| crystal | space group | case | functional | result |
|---|---|---|---|---|
| In<sub>3</sub>GaSe<sub>3</sub>S | - | ultrathin sheet | r²SCAN | mean electron mass 0.20 m_e |
| Li<sub>2</sub>MnCl<sub>4</sub> | Fmmm, no. 69 | - | GGA-PBE | longest distance from Li to its first shell of neighbours 2.619 Å |